First-principles data

| crystal | symmetry | system | method | remark | result |
|---|---|---|---|---|---|
| orthorhombic CuPt3Ca3 | Cmcm | neutral Cu vacancy defect, 42-site supercell | PBEsol | - | mean density of states in a window of roughly ±0.4 eV centred on EF 0.414 states/eV per atom |
| monoclinic Pd3Ni3C2 | C2 | - | BEEF-vdW | - | mean density of states in a window of roughly ±0.4 eV centred on EF 0.505 states/eV per atom |
| SrMg5 | P6/mmm | - | r²SCAN+D3(BJ) | - | mean density of states in a window of roughly ±0.4 eV centred on EF 0.545 states/eV per atom |
| trigonal In2Pd4Mg3 | P-3m1 | neutral In vacancy defect, 36-site supercell | r²SCAN+rVV10 | - | mean density of states in a window of roughly ±0.4 eV centred on EF 0.342 states/eV per atom |
| triclinic Ni12P5 | P-1 | neutral Ni-on-P antisite defect (10-fold site), 34-site supercell | mBEEF | - | mean density of states in a window of roughly ±0.4 eV centred on EF 0.618 states/eV per atom |
| cubic Ti3MgC | Pm-3m | - | HISS | - | mean density of states in a window of roughly ±0.4 eV centred on EF 0.398 states/eV per atom |
| D022 Pd3Nb | - | Ge incorporated on the Pd sublattice (site 1 of 2), doped with 3.7% germanium | LDA | - | mean density of states in a window of roughly ±0.4 eV centred on EF 0.513 states/eV per atom |
| triclinic Ag3Br2Cl2 | P-1 | - | PBEsol | - | mean density of states in a window of roughly ±0.4 eV centred on EF 0.378 states/eV per atom |
| Zr4CuC2N | R-3m | neutral N-on-C antisite, 32-atom cell | r2SCAN | doubtful: the cells may differ in a second way, such as a distortion that only some of them made, so their differences needn't come from the stated change | mean density of states in a window of roughly ±0.4 eV centred on EF 0.439 states/eV per atom |
| Ag3BiSe4 | I-42m | Mg substituting for Ag (site 1 of 2), 1 in 12 | HSE12s | - | mean density of states in a window of roughly ±0.4 eV centred on EF 0.202 states/eV per atom |
| orthorhombic Si8C7Ge | Amm2 | B incorporated on the C sublattice (site 1 of 4), site fraction 1/14 | PBEsol | - | mean density of states in a window of roughly ±0.4 eV centred on EF 0.128 states/eV per atom |
| AgAuCu2In8 | I4/mmm | - | HSE12+SOC | - | mean density of states in a window of roughly ±0.4 eV centred on EF 0.298 states/eV per atom; E_mix (ref. AuCuIn4 and AgCuIn4, both P4/mmm) 2.086 meV atom⁻¹ |
| Sc5SiS4 | I4/m | Ga substituting for Si, 1 in 4 | MS-B86bl | - | mean density of states in a window of roughly ±0.4 eV centred on EF 0.392 states/eV per atom |
| tetragonal Zr5Te4 | I4/m | Na incorporated on the Zr sublattice (12-fold site), site fraction 1/15 | HSE06 | - | mean density of states in a window of roughly ±0.4 eV centred on EF 0.477 states/eV per atom |
| tetragonal Al2ScSi | P4/mmm | Ni incorporated on the Al sublattice, site fraction 1/16 | PBEsol | - | mean density of states in a window of roughly ±0.4 eV centred on EF 0.430 states/eV per atom |
| tetragonal AgAuZrHf | P4mm | - | r²SCAN+SOC | - | mean density of states in a window of roughly ±0.4 eV centred on EF 0.497 states/eV per atom |
| La4GeAsS2 | P2/m | neutral Ge-on-As antisite, 32-atom cell | HSE06 | - | mean density of states in a window of roughly ±0.4 eV centred on EF 0.202 states/eV per atom |
| monoclinic Ga2B5N6As | Cm | neutral N vacancy defect (site 5 of 6), 42-site supercell | PBEsol | - | mean density of states in a window of roughly ±0.4 eV centred on EF 0.084 states/eV per atom |
| tetragonal AgPd6Hf | P4/mmm | Au incorporated on the Ag sublattice, site fraction 1/4 | PBEsol | - | mean density of states in a window of roughly ±0.4 eV centred on EF 0.803 states/eV per atom |
| LaPdGa | P-6m2 | neutral La vacancy, 36-atom cell | HSE06 | - | mean density of states in a window of roughly ±0.4 eV centred on EF 0.638 states/eV per atom |
| Ti2TaSiGe5 | C2 | - | PBEsol | - | mean density of states in a window of roughly ±0.4 eV centred on EF 0.339 states/eV per atom; polycrystalline shear modulus in the Voigt-Reuss-Hill approximation 115.5 GPa; Young's modulus (Voigt–Reuss–Hill average) 274.2 GPa; maximum phonon frequency at Γ (simulation cell) 341.5 cm⁻¹; E_mix (ref. Ti2TaGe6 and Ti2TaSi6, both C222) 6.944 meV atom⁻¹; Poisson's ratio (Hill) 0.187 |
| triclinic Cu11NiLa | P-1 | neutral Cu vacancy defect (next to 8 Cu and 2 Ni), 26-site supercell | HSE03 | - | mean density of states in a window of roughly ±0.4 eV centred on EF 0.300 states/eV per atom |
| tetragonal ordered Ta0.5Nb0.5C | P4/nmm | Mo incorporated on the Nb sublattice, site fraction 1/8 | GAM | - | mean density of states in a window of roughly ±0.4 eV centred on EF 0.345 states/eV per atom |
| trigonal WTa4C2N3 | P3m1 | Nb incorporated on the Ta sublattice (site 2 of 4), site fraction 1/16 | PBEsol | - | mean density of states in a window of roughly ±0.4 eV centred on EF 0.289 states/eV per atom |